Calculated properties

the gas-phase reaction Ir(MeCp)(C2H4)2 + NH3 → Ir(NH2)(C2H4)2 + MeCpH | transition-state theory on ωB97M(2)//PBE0-D3(BJ) (remark: not checked against measurements; the saddle lies below the separated products; the barrier from the reactants' complex may be much higher) | decadic logarithm of the rate per molecule (s⁻¹) at T = 200 °C with 100 Pa of the co-reactant -18.3 | decadic logarithm of the rate per molecule (s⁻¹) at T = 300 °C with 100 Pa of the co-reactant -13.9 | decadic logarithm of the rate per molecule (s⁻¹) at T = 400 °C with 100 Pa of the co-reactant -11.6
lone gold atom on a free-standing one-layer h-BN membrane with a 21.8° pentagon/heptagon tilt grain boundary of the N-N bonded type | r2SCAN+rVV10 (remark: not checked against measurements) | energy barrier for penetration through the sheet from above, measured from the landing site 3.72 eV | out-of-plane diffusion barrier across the sheet from the bottom side, from the landing site 3.77 eV
gaseous Si(iPr)3, name: triisopropylsilicon | r2SCAN-D4//ωB97X-D3(BJ) (remark: this method's mean absolute error is over its lab check's limit) | adiabatic electron affinity (AEA) 0.91 eV
the aqueous oxidation of the Ga-Sb bond of GaCl2(H2O)-SbH2 (a cluster model of GaSb) by H2O2, 3 further explicit waters, etchant at 1 mol/L, multistep oxidation | LC-ωPBE-D3(BJ)/SMD//B3LYP-D4 (remark: this method missed its lab check; the change with temperature is unreliable; B3LYP-D4 and ωB97M-V disagree, so the saddle may be misplaced; the metal has fewer neighbors than in many solids, so may react far more easily than its film; the metal may hold too few waters; ωB97M-V's barriers on metals are below measured ones) | log10 of the pseudo-first-order Eyring rate constant per bond in s⁻¹ at 80 °C and 1 mol/L etchant -7.2